Computed values

SCAN+rVV10 gives half-Heusler ErAuSn (F-43m) an electronic density of states near the Fermi level (within about 0.4 eV) of 1.344 states/eV per atom, an electron spin polarization in an energy window around EF of -94.41 % and a largest local spin magnetic moment μ_spin of 3.015 Bohr magnetons.